Computed values

compound	symmetry	functional	Fermi velocity averaged over the Fermi surface [10⁵ m/s]
L11 CuPt	R-3m, No. 166	DFT (r2SCAN)	8.220